tetragonal Zn7Cd8TaSi16P32 [I-4, No. 82]; r2SCAN; energy of cohesion: 3.57 eV/atom